First-principles data

LDA (VWN) run on Sc3CuAl3Si2 in P-62m, No. 189 finished: N(E) within ~0.2 eV of E_F = 0.531 states/eV per atom
MACE-MPA-0 (machine-learned potential) run on CuIrNi2Al4 in Pmm2, No. 25 finished: bulk modulus = 181 GPa